{"formula": "molybdenum(VI) oxide(001) surface", "sg": "Pnma", "case": "on: anion", "xc": "r2SCAN+U", "adsorption energy of H on an anion [eV]": -1.01}